Si₄GeC₃ (space group Cm, No. 8); DFT-r2SCAN; average distance from Ge to its 4 nearest neighbors 2.155 Å; average distance from C to its 4 nearest neighbors 1.892 Å
Ba₂GeS₂Se₂ (space group P2₁/m, No. 11); DFT-r2SCAN; average distance from Ge to its 4 nearest neighbors 2.282 Å